Calculated properties

| Crystal | Symmetry | Case | Theory | Remark | Result |
|---|---|---|---|---|---|
| HfSiO4 | I41/amd | Mn on the Hf site (MnHf), charge +1, spin 2, about Cs symmetry, nucleus: O with 1 Si at 1.64 Å, 1 Mn at 1.89 Å and 1 Hf at 2.19 Å, 1.89 Å from the atom with the most spin, mean of 2 alike | r2SCAN on HSE06 geometries | the ground state is unsure; in a test radical the isotropic part was over 25% off the all-electron value | isotropic hyperfine parameter a for ¹⁷O 0.23 MHz; axial component of the ¹⁷O hyperfine tensor, (A∥ − A_iso)/2 2.80 MHz |
| rutile GeO2 | P42/mnm | N on O's site next to N on O's site, charge 0, spin 1, about C2h symmetry, nucleus: O with 3 Ge at 1.86 to 1.91 Å, 2.89 Å from the atom with the most spin, mean of 4 alike | PBEsol on HSE06 geometries | - | isotropic hyperfine parameter a for ¹⁷O 1.22 MHz; axial component of the ¹⁷O hyperfine tensor, (A∥ − A_iso)/2 0.18 MHz; oxygen-17 quadrupole coupling constant (QCC) 7.59 MHz; net spin within the atom's Voronoi cell -0.002 electrons |
| baddeleyite (ZrO2) | - | Nb on the Zr site complexed with the H interstitial (Nb_Zr–H_i), charge +1, spin 1/2, about C1 symmetry, nucleus: O with 1 Nb at 2.08 Å and 3 Zr at 2.17 to 2.27 Å, 2.08 Å from the atom with the most spin | PBEsol on HSE06 geometries | - | isotropic hyperfine parameter a for ¹⁷O 0.81 MHz; axial component of the ¹⁷O hyperfine tensor, (A∥ − A_iso)/2 -6.78 MHz; oxygen-17 quadrupole coupling constant (QCC) -1.30 MHz; net spin within the atom's Voronoi cell 0.055 electrons |
| MgO | - | N on the O site complexed with a Mg vacancy (NO–VMg), charge -1, spin 1, about C2v symmetry, nucleus: O with 6 Mg at 2.09 to 2.15 Å, 2.97 Å from the atom with the most spin, mean of 4 alike | r2SCAN on HSE06 geometries | in a test radical the isotropic part was over 25% off the all-electron value | isotropic hyperfine parameter a for ¹⁷O -3.09 MHz; axial component of the ¹⁷O hyperfine tensor, (A∥ − A_iso)/2 -2.82 MHz |
| β-Ga2O3 | C2/m | Pt on the Ga site (PtGa), charge 0, spin 1/2, on the Ga site with 6 O at a mean 2.00 Å, about C1 symmetry, nucleus: O with 3 Ga at 1.89 to 2.11 Å and 1 Pt at 2.06 Å, 2.06 Å from the atom with the most spin | PBEsol on HSE06 geometries | - | isotropic hyperfine parameter a for ¹⁷O -11.4 MHz; axial component of the ¹⁷O hyperfine tensor, (A∥ − A_iso)/2 -2.99 MHz; oxygen-17 quadrupole coupling constant (QCC) -3.27 MHz; net spin within the atom's Voronoi cell 0.016 electrons |
| corundum (Al2O3) | - | Si on the Al site complexed with Si on the Al site (SiAl–SiAl), charge +1, spin 1/2, about C1 symmetry, nucleus: O with 1 Si at 1.73 Å and 3 Al at 1.89 to 2.10 Å, 1.73 Å from the atom with the most spin | DD-PBE0 on HSE06 geometries | this charge is never the stable one | isotropic hyperfine parameter a for ¹⁷O -112 MHz; axial component of the ¹⁷O hyperfine tensor, (A∥ − A_iso)/2 -9.38 MHz; net spin within the atom's Voronoi cell 0.063 electrons |
| bixbyite Y2O3 | - | Cl on the O site (ClO), charge 0, spin 1/2, about C1 symmetry, nucleus: O with 4 Y at 2.21 to 2.28 Å, 4.18 Å from the atom with the most spin | r2SCAN on HSE06 geometries | in a test radical the isotropic part was over 25% off the all-electron value | isotropic hyperfine parameter a for ¹⁷O -16.7 MHz; axial component of the ¹⁷O hyperfine tensor, (A∥ − A_iso)/2 -4.13 MHz |
| m-HfO2 | - | Sn on the Hf site complexed with the N interstitial (Sn_Hf–N_i), charge 0, spin 1/2, about C1 symmetry, nucleus: O with 4 Hf at 2.13 to 2.28 Å, 3.59 Å from the atom with the most spin | r2SCAN on HSE06 geometries | in a test radical the isotropic part was over 25% off the all-electron value | isotropic hyperfine parameter a for ¹⁷O -5.04 MHz; axial component of the ¹⁷O hyperfine tensor, (A∥ − A_iso)/2 -1.62 MHz |
| ordered Hf0.5Zr0.5O2 | Pc | Au on the Hf site (AuHf), polar orthorhombic phase, Hf and Zr in alternate (001) planes, charge -2, spin 1/2, about C1 symmetry, nucleus: O with 2 Zr at 2.13 to 2.19 Å, 1 Hf at 2.20 Å and 1 Au at 2.22 Å, 2.22 Å from the atom with the most spin | hybrid DFT (HSE06) | - | isotropic hyperfine parameter a for ¹⁷O -62.3 MHz; axial component of the ¹⁷O hyperfine tensor, (A∥ − A_iso)/2 -14.4 MHz; oxygen-17 quadrupole coupling constant (QCC) -2.04 MHz; EFG asymmetry parameter η 0.67; net spin within the atom's Voronoi cell 0.088 electrons; s-orbital spin population in the atom's PAW sphere 0.008 electrons |
| A-La2O3 | - | Hf on the La site complexed with a La vacancy (HfLa–VLa), charge -1, spin 1/2, about C1 symmetry, nucleus: O with 1 O at 2.20 Å and 5 La at 2.50 to 2.86 Å, with the most spin | hybrid DFT (HSE06) | this charge is never the stable one; not fully relaxed | isotropic hyperfine parameter a for ¹⁷O -88.5 MHz; axial component of the ¹⁷O hyperfine tensor, (A∥ − A_iso)/2 -82.0 MHz; oxygen-17 quadrupole coupling constant (QCC) -8.10 MHz; EFG asymmetry parameter η 0.11; net spin within the atom's Voronoi cell 0.525 electrons; s-orbital spin population in the atom's PAW sphere 0.014 electrons |
| alpha-quartz SiO2 | - | Ge on the Si site complexed with S on the O site (GeSi–SO), charge -1, spin 1/2, about C1 symmetry, nucleus: O with 1 Si at 1.59 Å and 1 Ge at 1.84 Å, 1.84 Å from the atom with the most spin | DD-PBE0 on HSE06 geometries | a lower, rearranged state exists | isotropic hyperfine parameter a for ¹⁷O -131 MHz; axial component of the ¹⁷O hyperfine tensor, (A∥ − A_iso)/2 -24.3 MHz; oxygen-17 quadrupole coupling constant (QCC) -4.58 MHz; net spin within the atom's Voronoi cell 0.149 electrons |
| tetragonal TiSrO3 | I4/mcm | Tc on the Ti site (TcTi), charge +1, spin 1, about C1 symmetry, nucleus: O with 1 Tc at 1.93 Å, 1 Ti at 2.04 Å and 2 Sr at 2.69 Å, 1.93 Å from the atom with the most spin | PBEsol on HSE06 geometries | some of the distortion may be the host's own | isotropic hyperfine parameter a for ¹⁷O 0.41 MHz; axial component of the ¹⁷O hyperfine tensor, (A∥ − A_iso)/2 -5.60 MHz; oxygen-17 quadrupole coupling constant (QCC) -1.83 MHz; net spin within the atom's Voronoi cell 0.067 electrons |